First-principles data

DFT-r2SCAN predicts that V_O + S near the interface of a-Al₂O₃ on a-In₃GaZn₂O₈ (0.4 Å into the amorphous Al2O3 from interface 1) (remark: one site in one model; one charge is only metastable; the passivant doesn't stay bonded at the defect; its depth differs with its charge; the same calculation in HSE06 missed its lab check) has a thermodynamic charge-state transition energy (+4/+3) measured from the valence band top of amorphous In₃GaZn₂O₈ of 1.47 eV. TASK gives Hf-site In near the a-HfO₂/a-In₃GaZn₂O₈ interface (5.7 Å into the amorphous HfO2 from interface 1, at a site bonded to 6 O) (remark: one site in one model; one charge is only metastable; the same calculation in HSE06 missed its lab check) a thermodynamic charge-state transition energy (0/-1) measured from the valence band top of amorphous In₃GaZn₂O₈ of -1.06 eV.